First-principles data

compound & space group & functional & remark & result \\
\hline
TlCuPuSe2S & P21/m & r2SCAN+rVV10 & - & states at Fermi level with spin-orbit coupling 0.44 per eV per atom \\
strontium copper germanide Sr2Cu5Ge3 & Ibam, no. 72 & r²SCAN & - & colour CIELAB (L*) 80; colour CIELAB (a*) 2; colour CIELAB (b*) 11; colour CIELAB (C*) 11 \\
Y2ZnAl3 intermetallic & Fmmm, no. 69 & r²SCAN & - & mean Bader basin volume (Y) 16.8 Å³; mean Bader basin volume (Zn) 24.7 Å³; mean Bader basin volume (Al) 22.3 Å³ \\
ordered Sr0.2Ca0.8Mg & P4/mmm, no. 123 & r²SCAN & - & permittivity at 633 nm (ε1) -5.8; permittivity at 633 nm (ε2) 10 \\
NbPd8Zn2 intermetallic & C2/m, no. 12 & r²SCAN & - & volume 15 Å³/atom \\
LaNiAgSn2 & P4/nmm & r²SCAN & - & formation energy -0.6 eV/atom \\
Ba2AlSbTe5 & Cmc2_1, no. 36 & r2SCAN+rVV10 & - & nearest neighbours (Al–Te) 2.59 Å; nearest neighbours (Sb–Te) 2.87 Å; nearest neighbours (Ba–Te) 3.44 Å \\
Ac2PtO4 & Cmce & r²SCAN & - & field gradient Vzz (Ac) 22.4 ×10²¹ V/m²; field gradient's asymmetry (Ac) 0.21 \\
LaMg2Cu9 intermetallic & P6_3/mmc, no. 194 & r²SCAN & metallic, and in good metals electrons carry most of the heat & electronic thermal conductivity by Wiedemann Franz at 300 K 31 W/(m K); bulk over shear modulus 2.39; longitudinal sound speed 4.81 km/s; transverse sound speed 2.49 km/s; mean sound speed 2.79 km/s; Debye temperature 339 K; minimum lattice thermal conductivity 0.91 W/(m K) \\
La8Ge5P & I-4, no. 82 & r²SCAN & - & nearest neighbours (La–P) 3.02 Å; nearest neighbours (La–Ge) 3.06 Å \\
NaNi3O6 & C2/m & r2SCAN+U & - & energy above hull 21 meV/atom; density 4.27 g/cm³ \\
strontium palladium gold nitride Sr2PdAuN & P4/mmm, no. 123 & r²SCAN & - & unscreened plasma energy of free electrons 3.24 eV; least unscreened plasma energy over polarisations 2.50 eV; lowest plasmon 9.42 eV; sunlight absorbed by an opaque piece 54 %; daylight through a 10 nm film 47 %; width of hyperbolic range 0.65 eV \\
Mn(OH)Cl & Pnma, no. 62 & r2SCAN+U+rVV10 shifted to the HSE06 gap & - & onset of direct absorption at 1 per μm 5.48 eV; calculated onset above band gap 0.75 eV; onset of direct absorption at 10 per μm 6.01 eV; direct absorption at 589 nm 0.00 per μm; efficiency of an ideal solar cell 0.5 μm thick by direct absorption 0.0 % \\
In2SiSeS2 & P-1, no. 2 & r2SCAN+rVV10 & - & electrons per atom (filled shells, S 3p) 4.6; band centre from the valence band top (filled shells, S 3p) -3.70 eV \\
MgMn5Ti(PO4)6 & P1, no. 1 & r2SCAN+U & - & electrons per atom (filled shells, Mn 3d) 5.0; band centre from the valence band top (filled shells, Mn 3d) -3.26 eV; electrons per atom (filled shells, Ti 3d) 1.9; band centre from the valence band top (filled shells, Ti 3d) -5.50 eV; electrons per atom (filled shells, P 3p) 1.0; band centre from the valence band top (filled shells, P 3p) -6.53 eV \\
silver gold telluride Ag14AuTe & Amm2, no. 38 & r²SCAN & - & resistivity times mean free path along worst axis 21.9 ×10⁻¹⁶ Ω m² \\